compound; case; theory; remark; result
gaseous Ir(C2Me2)(CO); name: (2-butyne)(carbonyl)iridium; ωB97M-V//ωB97X-D3(BJ); not checked against measurements; adiabatic IE 7.04 eV
gaseous C5Me5; name: pentamethylcyclopentadienyl radical; CCSD(T)//ωB97X-D3(BJ); -; "adiabatic IE 6.98 eV; adiabatic electron affinity 1.32 eV"
gaseous CoCl2(C2H4); name: dichloro(ethylene)cobalt; r2SCAN-D4//ωB97X-D3(BJ); "not checked against measurements; a ground state's spin is unsure"; adiabatic IE 8.76 eV
gaseous thiophene; -; r2SCAN-D4//ωB97X-D3(BJ); -; adiabatic IE 8.61 eV
gaseous MnOCl2; name: dichlorooxomanganese; ωB97M-V//ωB97X-D3(BJ); not checked against measurements; "adiabatic ionization energy (rearranged cation) 10.24 eV; vertical EA 2.99 eV"
gaseous MoCl5(NHMe); name: pentachloro(methylamido)molybdenum; r2SCAN-D4//ωB97X-D3(BJ); "not checked against measurements; the ion is at best metastable"; adiabatic IE 8.72 eV
gaseous SiF3(NMe3); name: trifluoro(trimethylamine)silicon; ωB97M-V//ωB97X-D3(BJ); not checked against measurements; adiabatic IE 4.79 eV
gaseous Ni(CO)4; name: tetracarbonylnickel; B2GP-PLYP-D3(BJ)//ωB97X-D3(BJ); "this method's mean absolute error is over its lab check's limit; the double hybrid and the other functionals disagree"; adiabatic IE 10.26 eV
gaseous SiHF; name: fluorosilylene; r2SCAN-D4//ωB97X-D3(BJ); -; adiabatic IE 9.21 eV
gaseous SiH3SiH2N(CH(CH3)2)CHCH3; -; ωB97M-V//ωB97X-D3(BJ); not checked against measurements; adiabatic IE 5.05 eV
gaseous MnBr(CO)5; name: bromopentacarbonylmanganese; PBE0-D3(BJ)//ωB97X-D3(BJ); "not checked against measurements; the double hybrid and the other functionals disagree; a ground state's spin is unsure"; adiabatic IE 8.49 eV
gaseous OsCp2; name: bis(cyclopentadienyl)osmium; B2GP-PLYP-D3(BJ)//ωB97X-D3(BJ); not checked against measurements; adiabatic IE 7.07 eV
gaseous GeHF; name: fluorogermylene; CCSD(T)//ωB97X-D3(BJ); not checked against measurements; "adiabatic IE 9.81 eV; vertical EA 0.82 eV; adiabatic electron affinity 0.91 eV; VDE (anion) 1.01 eV"
gaseous MeN=CH2; name: N-methylmethanimine; r2SCAN-D4//ωB97X-D3(BJ); -; adiabatic IE 8.73 eV
gaseous MnH(CO)4; name: tetracarbonylhydridomanganese; B2GP-PLYP-D3(BJ)//ωB97X-D3(BJ); "not checked against measurements; a ground state's spin is unsure"; adiabatic IE 9.09 eV
gaseous Al(CH2Ph)Cl2; name: (benzyl)dichloroaluminium; r2SCAN-D4//ωB97X-D3(BJ); -; adiabatic IE 8.05 eV
gaseous InCl2(CO); name: carbonyldichloroindium; ωB97M-V//ωB97X-D3(BJ); not checked against measurements; adiabatic IE 7.61 eV
gaseous RhO(OH)2; name: dihydroxooxorhodium; PBE0-D3(BJ)//ωB97X-D3(BJ); "not checked against measurements; a ground state's spin is unsure"; "adiabatic IE 9.96 eV; adiabatic electron affinity 1.94 eV; VDE (anion) 2.17 eV"
gaseous Ru(OMe)2; name: dimethoxoruthenium; PBE0-D3(BJ)//ωB97X-D3(BJ); "not checked against measurements; a ground state's spin is unsure"; adiabatic IE 7.76 eV
gaseous MnBr3; name: manganese tribromide; ωB97M-V//ωB97X-D3(BJ); not checked against measurements; "adiabatic ionization energy (rearranged cation) 9.37 eV; vertical EA 4.23 eV; adiabatic electron affinity 4.84 eV; VDE (anion) 5.21 eV"
gaseous SiF3OSiF2; -; ωB97M-V//ωB97X-D3(BJ); not checked against measurements; adiabatic ionization energy (rearranged cation) 8.19 eV
gaseous BBrI; name: bromoiodoboron; PBE0-D3(BJ)//ωB97X-D3(BJ); -; adiabatic IE 7.03 eV
gaseous TiCl3; name: titanium trichloride; CCSD(T)//ωB97X-D3(BJ); "not checked against measurements; a large triples correction"; adiabatic IE 8.86 eV
gaseous LaClI; name: chloroiodolanthanum; ωB97M-V//ωB97X-D3(BJ); not checked against measurements; adiabatic IE 5.90 eV